Computed values

Calculations on a Ga atom (neighbours O at 1.81, 1.86, 1.87 and 1.88 Å; nearest metal Zn at 3.00 Å; 4.55 Å from the defect) at an O vacancy (charge +1; the missing O was bonded to 2 In and 1 Zn; nearest metals In at 2.1 Å, Zn at 2.4 Å, Zn at 2.8 Å, Zn at 3.7 Å and Ga at 4.0 Å) in a-InGaZnO$_4$ (low density, 4.75 g/cc) with r²SCAN (remark: a learned potential made the glass; this form is never the stable one in HSE06) yield a net s spin on the atom (in its PAW sphere) of 0.004 electrons, a net p spin on the atom (in its PAW sphere) of 0.006 electrons and a net d spin on the atom (in its PAW sphere) of 0.002 electrons. Calculations on a Ga atom (neighbours O at 1.80, 1.89 and 1.90 Å; nearest metal Zn at 2.66 Å; 1.83 Å from the defect) with the most spin in its sphere at an O vacancy with one H 3.4 Å away (charge 0; as H on metal; the missing O was bonded to 1 Ga and 3 Zn; the metals nearest to the vacant site are Zn at 1.7 Å, Ga at 1.8 Å, Zn at 2.0 Å, In at 3.2 Å and Ga at 3.5 Å) in a-In–Ga–Zn–O with cation ratio In:Ga:Zn = 3:2:1 with r²SCAN (remark: a learned potential made the glass; this form is never the stable one in HSE06) yield a net s spin on the atom (in its PAW sphere) of 0.084 electrons, a net p spin on the atom (in its PAW sphere) of 0.112 electrons and a net d spin on the atom (in its PAW sphere) of 0.010 electrons. Calculations on an O atom (neighbours Ga at 1.84 Å (which has 4 O), Ga at 1.92 Å (5 O), Ga at 1.98 Å (3 O); 3.33 Å from the defect) at an O vacancy holding one H (charge 0; as H on metal; the missing O was bonded to 3 Ga; nearest metals Ga at 1.7 Å, Ga at 2.5 Å, Ga at 2.7 Å, Ga at 3.2 Å and Ga at 3.7 Å) in amorphous Ga2O3 with LAK on r2SCAN geometries (remark: a learned potential made the glass; this form is never the stable one in HSE06) yield a net s spin on the atom (in its PAW sphere) of 0.010 electrons and a net p spin on the atom (in its PAW sphere) of 0.054 electrons. With HSE06 on r2SCAN geometries, we obtain for a Zn atom (neighbours O at 1.91, 1.93, 2.11 and 2.48 Å; nearest metal Ga at 2.87 Å; 1.88 Å from the defect) at an O vacancy (charge +1; the missing O was bonded to 1 Ga and 2 Zn; nearest metals Ga at 1.6 Å, Zn at 1.9 Å, Zn at 2.1 Å, Ga at 2.9 Å and Zn at 3.4 Å) in a-GaZnO (Ga:Zn = 1:2) (remark: a learned potential made the glass; this form is never the stable one in HSE06) a net s spin on the atom (in its PAW sphere) of 0.008 electrons, a net p spin on the atom (in its PAW sphere) of 0.026 electrons and a net d spin on the atom (in its PAW sphere) of 0.022 electrons. Calculations on an In atom (neighbours O at 2.03, 2.06 and 2.10 Å; nearest metal Zn at 2.70 Å; 3.54 Å from the defect) with the most spin in its sphere at an O vacancy holding one H (charge 0; as H on metal; the missing O was bonded to 2 In and 1 Zn; nearest metals Zn at 1.8 Å, In at 1.8 Å, In at 3.3 Å, Ga at 3.5 Å and In at 3.5 Å) in a-In–Ga–Zn–O with cation ratio In:Ga:Zn = 4:2:3 with LAK on r2SCAN geometries (remark: a learned potential made the glass; it may ionize in a larger cell; this form is never the stable one in HSE06) yield a net s spin on the atom (in its PAW sphere) of 0.153 electrons, a net p spin on the atom (in its PAW sphere) of 0.091 electrons and a net d spin on the atom (in its PAW sphere) of -0.004 electrons. With LAK on r2SCAN geometries, we obtain for an In atom (neighbours O at 2.06, 2.11, 2.19 and 2.33 Å; nearest metal In at 3.26 Å; 1.96 Å from the defect) with the most spin in its sphere at an O vacancy with one H 3.3 Å away (charge 0; as H on metal; the missing O was bonded to 1 In and 2 Zn; the metals nearest to the vacant site are In at 2.0 Å, In at 2.0 Å, In at 2.6 Å, In at 2.7 Å and In at 3.8 Å) in amorphous In-Zn oxide (In:Zn = 2:1) (remark: a learned potential made the glass; it may ionize in a larger cell; this form is never the stable one in HSE06) a net s spin on the atom (in its PAW sphere) of 0.062 electrons, a net p spin on the atom (in its PAW sphere) of 0.062 electrons and a net d spin on the atom (in its PAW sphere) of 0.006 electrons. With r²SCAN, we obtain for an O atom (neighbours Ga at 1.87 Å (which has 4 O), Ga at 1.90 Å (5 O), Ga at 1.91 Å (3 O); 4.31 Å from the defect) at an O vacancy holding one H (charge 0; as H on metal; the missing O was bonded to 2 Ga and 2 Zn; nearest metals Zn at 1.9 Å, Ga at 2.0 Å, Zn at 2.4 Å, Ga at 2.4 Å and Zn at 3.4 Å) in amorphous Ga-Zn oxide (Ga:Zn = 2:1) (remark: a learned potential made the glass; it may ionize in a larger cell; this form is never the stable one in HSE06) a net s spin on the atom (in its PAW sphere) of 0.014 electrons and a net p spin on the atom (in its PAW sphere) of 0.069 electrons. With HSE06 on r2SCAN geometries, we obtain for an In atom (neighbours O at 2.09, 2.10, 2.14, 2.21 and 2.30 Å; nearest metal Ga at 3.13 Å; 2.06 Å from the defect) at an O vacancy (charge +1; the missing O was bonded to 1 In and 2 Ga; nearest metals Ga at 1.6 Å, In at 2.1 Å, Ga at 2.8 Å, In at 3.4 Å and Ga at 3.5 Å) in a-InGaO (In:Ga = 1:1) (remark: a learned potential made the glass) a net s spin on the atom (in its PAW sphere) of 0.034 electrons, a net p spin on the atom (in its PAW sphere) of 0.031 electrons and a net d spin on the atom (in its PAW sphere) of 0.013 electrons. Calculations on a Ga atom (neighbours O at 1.81, 1.82, 1.88 and 1.90 Å; nearest metal Zn at 2.83 Å; 3.18 Å from the defect) at an O vacancy (charge +1; the missing O was bonded to 1 Ga and 3 Zn; nearest metals Ga at 1.7 Å, Zn at 2.0 Å, Zn at 2.6 Å, Zn at 2.8 Å and Ga at 3.2 Å) in amorphous Ga-Zn oxide (Ga:Zn = 1:5) with LAK on r2SCAN geometries (remark: a learned potential made the glass; this form is never the stable one in HSE06) yield a net s spin on the atom (in its PAW sphere) of -0.002 electrons, a net p spin on the atom (in its PAW sphere) of -0.002 electrons and a net d spin on the atom (in its PAW sphere) of 0.001 electrons.